Computed values

the reaction PtS(g) → Pt(g) + S(g) was studied in CCSD(T)//ωB97X-D3(BJ) (remark: not checked against measurements; includes a large, rough spin-orbit shift; a ground state's spin is unsure), where its bond dissociation energy at 0 K equals 4.00 eV.

Within CCSD(T)//ωB97X-D3(BJ), the gas-phase dissociation InBrI → InBr + I (remark: not checked against measurements) is found to have a bond dissociation energy at 0 K of 0.79 eV.

the dissociation of gaseous C₂F₆ into two CF₃ fragments (parent molecule: hexafluoroethane) was studied in PBE0-D3(BJ)//ωB97X-D3(BJ) (remark: not checked against measurements), where its bond dissociation energy at 0 K equals 3.90 eV.

the gas-phase dissociation CuCp(N2) → Cu(N2) + Cp was studied in ωB97M-V//ωB97X-D3(BJ) (remark: not checked against measurements; a ligand is only loosely held, with no true bond), where its bond dissociation energy at 0 K equals 3.31 eV.

the gas-phase dissociation BMe3(NMe3) → BMe2(NMe3) + CH3 was studied in PBE0-D3(BJ)//ωB97X-D3(BJ) (remark: not checked against measurements), where its bond dissociation energy at 0 K equals 3.86 eV.

the gas-phase dissociation Ir(CNMe) → Ir + CNMe (CNMe: methyl isocyanide) was studied in CCSD(T)//ωB97X-D3(BJ) (remark: not checked against measurements; some of this molecule's thresholds have a large triples correction), where its bond dissociation energy at 0 K equals 2.76 eV.

the gas-phase dissociation GaH(NH3) → GaH + NH3 was studied in ωB97M-V//ωB97X-D3(BJ) (remark: not checked against measurements), where its bond dissociation energy at 0 K equals 0.37 eV.

the gas-phase dissociation SbH2(OiPr) → SbH(OiPr) + H was studied in B2GP-PLYP-D3(BJ)//ωB97X-D3(BJ) (remark: not checked against measurements), where its bond dissociation energy at 0 K equals 2.62 eV.

Within ωB97M-V//ωB97X-D3(BJ), the splitting of a free ReH₃ molecule into neutral ReH₂ and H fragments (remark: not checked against measurements; a ground state's spin is unsure) is found to have a bond dissociation energy at 0 K of 2.66 eV.

vapor-phase Co(CO)(NO) splitting into neutral Co(CO) and NO fragments was studied in B2GP-PLYP-D3(BJ)//ωB97X-D3(BJ) (remark: not checked against measurements), where its bond dissociation energy at 0 K equals 1.92 eV.

Within CCSD(T)//ωB97X-D3(BJ), the splitting of a free CF₂BrCF₂Br molecule into neutral CF₂BrCFBr and F fragments (parent molecule: 1,2-dibromotetrafluoroethane) (remark: not checked against measurements) is found to have a bond dissociation energy at 0 K of 4.89 eV.

Within B2GP-PLYP-D3(BJ)//ωB97X-D3(BJ), the gas-phase dissociation Hguan → CH3CHNHC(N(CH3)2)NCH(CH3)2 + CH3 (parent molecule: N,N'-diisopropyl-N'',N''-dimethylguanidine) (remark: not checked against measurements) is found to have a bond dissociation energy at 0 K of 3.40 eV.